Calculated properties

Q: What does RPBE give for Fe2CoPd (P4/mmm) (+1.6% axial strain along [100] at fixed cross-section)?
A: The density of states within about 0.2 eV of the Fermi energy is 0.628 states/eV per atom, the avg. Fermi velocity vF is 3.656 10⁵ m/s, the spin polarization P close to the Fermi level is -57.02 %, the maximum local spin moment is 3.027 μB, the energy relative to the unstrained structure is 2.046 meV per atom and the uniaxial stress (+ tensile, − compressive) is 3.243 GPa.

Q: What does LDA give for a sheet of TiSSe (on the lattice of MoSSe)?
A: The density of states within about 0.2 eV of the Fermi energy is 0.382 states/eV per atom.

Task: estimate the vdW-DF-C09 result for Ir2PtNiSi4 (Pm).
Answer: density of states within about 0.2 eV of the Fermi energy 0.244 states/eV per atom

Task: estimate the PBE result for TaVN2 (P-6m2) (biaxial ε∥ = -2.4%, (10-10) plane).
Answer: density of states within about 0.2 eV of the Fermi energy 0.103 states/eV per atom and avg. in-plane stress (+ = tension) -20.33 GPa

Task: estimate the r²SCAN result for Sr2TiNbO6 (P4/mmm) (+1.5% shear strain between [110] and [001]).
Answer: density of states within about 0.2 eV of the Fermi energy 0.197 states/eV per atom, energy relative to the unstrained structure 0.820 meV per atom and τ_shear 1.390 GPa

Q: What does PBEsol give for Hf2RuNb2N5 (R3m) (on the lattice of Hf2ZrNb2N5) (remark: doubtful)?
A: The density of states within about 0.2 eV of the Fermi energy is 0.328 states/eV per atom.

Task: estimate the BLYP result for V2MoRu3Si3 (Amm2).
Answer: density of states within about 0.2 eV of the Fermi energy 1.144 states/eV per atom

Q: What does PBEsol give for Ru2PtNi (P4mm) (biaxial ε∥ = -2.4%, (001) plane)?
A: The density of states within about 0.2 eV of the Fermi energy is 1.152 states/eV per atom, the avg. Fermi velocity vF is 3.911 10⁵ m/s, the energy relative to the unstrained structure is 24.51 meV per atom and the avg. in-plane stress (+ = tension) is -12.88 GPa.

Task: estimate the WC result for VTiSi2 (Cmmm) (in the unit cell of HfTiSi2).
Answer: density of states within about 0.2 eV of the Fermi energy 0.863 states/eV per atom

Q: What does r2SCAN+D3(BJ) give for AgAs3 (Pm-3m) (remark: doubtful: the k-mesh, or the interpolation on it, may be too coarse)?
A: The density of states within about 0.2 eV of the Fermi energy is 0.573 states/eV per atom and the avg. Fermi velocity vF is 7.100 10⁵ m/s.

Q: What does r²SCAN give for TiMoAl4 (Amm2)?
A: The density of states within about 0.2 eV of the Fermi energy is 0.405 states/eV per atom.

Task: estimate the LDA result for orthorhombic tungsten diphosphide (uniaxially strained by -1.2% along [100]).
Answer: density of states within about 0.2 eV of the Fermi energy 0.172 states/eV per atom, energy relative to the unstrained structure 1.992 meV per atom and uniaxial stress (+ tensile, − compressive) -3.590 GPa

Task: estimate the LDA result for Ta2W2CN3 (Cm).
Answer: density of states within about 0.2 eV of the Fermi energy 0.470 states/eV per atom

Task: estimate the rSCAN result for Ti3WC4 (Pm-3m).
Answer: density of states within about 0.2 eV of the Fermi energy 0.307 states/eV per atom

Task: estimate the PBEsol+SOC result for Pb4GeSn3 (P2) (uniaxially strained by -1% along [001]).
Answer: density of states within about 0.2 eV of the Fermi energy 0.142 states/eV per atom

Task: estimate the LDA result for FeCuBC (Amm2) (remark: not the ground state).
Answer: density of states within about 0.2 eV of the Fermi energy 0.623 states/eV per atom, avg. Fermi velocity vF 2.248 10⁵ m/s and maximum local spin moment 0.000 μB

Q: What does r²SCAN give for hexagonal ReB2 (P63/mmc)?
A: The density of states within about 0.2 eV of the Fermi energy is 0.196 states/eV per atom and the melting temperature is 2552 K.
Experiment gives ReB2 (P63/mmc) a melting point of 2400 °C.

Task: estimate the LDA (VWN) result for V4Ag5 (I4/mmm) (in the unit cell of V4Zn5).
Answer: density of states within about 0.2 eV of the Fermi energy 0.731 states/eV per atom

Task: estimate the PBE+D3(BJ) result for rock-salt SnSb (Fm-3m) (+1.6% biaxial strain in the (001) plane).
Answer: density of states within about 0.2 eV of the Fermi energy 0.469 states/eV per atom, avg. Fermi velocity vF 13.07 10⁵ m/s, energy relative to the unstrained structure 6.813 meV per atom and avg. in-plane stress (+ = tension) 2.214 GPa

Q: What does PBEsol give for layered perovskite Sr2RuO4 (I4/mmm) (-2.25% biaxial strain in the (001) plane)?
A: The density of states within about 0.2 eV of the Fermi energy is 0.404 states/eV per atom, the energy relative to the unstrained structure is 17.36 meV per atom and the avg. in-plane stress (+ = tension) is -9.670 GPa.

Q: What does LDA give for AuScSTe (R3m) (remark: doubtful)?
A: The density of states within about 0.2 eV of the Fermi energy is 0.059 states/eV per atom.

Q: What does WC give for CoCu (P3m1) (biaxial ε∥ = -1.5%, (0001) plane)?
A: The density of states within about 0.2 eV of the Fermi energy is 0.703 states/eV per atom, the spin polarization P close to the Fermi level is -50.70 % and the maximum local spin moment is 1.627 μB.

Q: What does PBEsol give for Ag7Cd (Cmmm) (+1% biaxial strain in the (010) plane)?
A: The density of states within about 0.2 eV of the Fermi energy is 0.263 states/eV per atom and the avg. in-plane stress (+ = tension) is 1.104 GPa.

Q: What does r2SCAN+rVV10 give for CuZnO2 (R-3m) (pressurized to 12 GPa)?
A: The density of states within about 0.2 eV of the Fermi energy is 0.511 states/eV per atom, the avg. Fermi velocity vF is 2.337 10⁵ m/s, the spin polarization P close to the Fermi level is -100 % and the maximum local spin moment is 0.627 μB.